Cu6CSe in P-6m2
functional: GGA-PBEsol
enthalpy of formation: 0.6 eV per atom

chalcopyrite copper aluminum sulfide in I-42d
functional: GGA-PBE
enthalpy of formation: -0.8 eV per atom

V2ScN2Cl in P-6m2
functional: GGA-PBE
enthalpy of formation: -1.0 eV per atom

Ag4Cl3Br in P4/mmm
functional: GGA-PBEsol
enthalpy of formation: -0.3 eV per atom

SnTiCa2O6 in Fm-3m
functional: r2SCAN meta-GGA
remark: doubtful: it includes the strain energy of another functional's geometry
enthalpy of formation: -2.9 eV per atom

WSnCs4Cl12 in P4/mmm
functional: GGA-PBE
enthalpy of formation: -1.5 eV per atom

Zn2PbP2 in P-4m2
functional: vdW-DF-cx
enthalpy of formation: 0.1 eV per atom

ZrMg14Ca in P-6m2
functional: GGA-PBEsol
enthalpy of formation: 0.0 eV per atom

GaInPAs in R3m
functional: PBE+D3(BJ)
enthalpy of formation: -0.3 eV per atom

In3Ga3As5Sb in Pm
functional: PW91
remark: doubtful: it includes the strain energy of another functional's geometry
enthalpy of formation: -0.2 eV per atom

NbNaO2 in P3m1
functional: PW91
enthalpy of formation: -1.8 eV per atom

GaAlIn2Sb3As in Cm
functional: GGA-PBEsol
enthalpy of formation: -0.1 eV per atom

CrWB8 in C2/m
functional: GGA-PBEsol
remark: doubtful: it includes the strain energy of another functional's geometry
enthalpy of formation: -0.2 eV per atom

Co6YCeB4 in P6/mmm
functional: r2SCAN meta-GGA
enthalpy of formation: -0.4 eV per atom

PbCsI2Br in Pmmm, started as P21/m
functional: r2SCAN meta-GGA
remark: doubtful: it includes the strain energy of another functional's geometry
enthalpy of formation: -1.4 eV per atom

Pb2SSe in Pmm2
functional: PET-MAD-S 1.6 (machine-learned potential)
enthalpy of formation: -0.7 eV per atom

Bi4SeS in P-3m1
functional: r2SCAN+rVV10
enthalpy of formation: -0.2 eV per atom

Nb2TiN3 in C2/m
functional: PET-OMat-S (machine-learned potential)
enthalpy of formation: -1.2 eV per atom

SnGeO2 in Cm
functional: DFT-LDA
enthalpy of formation: -1.2 eV per atom

Mo5B2Si (T2)
functional: PET-OMat-S (machine-learned potential)
enthalpy of formation: -0.4 eV per atom

Cs2ClBr in P4/mmm
functional: PET-OMAD-S (machine-learned potential)
enthalpy of formation: -1.9 eV per atom

InLiPCl in P-6m2
functional: PET-MAD-S 1.6 (machine-learned potential)
enthalpy of formation: -0.5 eV per atom

SnNbS2Se2 in P3m1
functional: MACE-MPA-0 (machine-learned potential)
remark: doubtful: it includes the strain energy of another functional's geometry
enthalpy of formation: -0.5 eV per atom

Cd4PbS5 in I4/mmm
functional: GGA-PBEsol
enthalpy of formation: -0.5 eV per atom

GaScN2 in P3m1
functional: GGA-PBEsol
enthalpy of formation: -1.1 eV per atom

Hf2SrPbO6 in P4/mmm
functional: GGA-PBE
remark: doubtful: it includes the strain energy of another functional's geometry
enthalpy of formation: -3.0 eV per atom

CoTi3Si8 in Pm-3m
functional: SevenNet-l3i5 (machine-learned potential)
enthalpy of formation: -0.2 eV per atom

TaNb2VO10 in Pm
functional: r2SCAN meta-GGA
enthalpy of formation: -2.8 eV per atom

SnNbPb2O6 in P4/mmm
functional: PW91
remark: doubtful: it includes the strain energy of another functional's geometry
enthalpy of formation: -1.7 eV per atom

Pb6C5Ge in P3m1
functional: DFT-LDA
remark: doubtful: it includes the strain energy of another functional's geometry
enthalpy of formation: 1.4 eV per atom

YGe2SbTe5 in P3m1
functional: PET-MAD-S 1.6 (machine-learned potential)
remark: doubtful: it includes the strain energy of another functional's geometry
enthalpy of formation: -0.5 eV per atom

AgW3 in P2/m
functional: r2SCAN meta-GGA
remark: doubtful: it includes the strain energy of another functional's geometry
enthalpy of formation: 0.6 eV per atom